DFT results

compound	space group	case	method	remark	minimum Ti–O interatomic distance in charge state -2 [Å]	distance of the Ti atom from the lattice site, charge -2 [Å]
HfSiO4	I41/amd	Ti on Hf's site	DD-RSH-CAM	this charge state isn't settled	2.13	0.15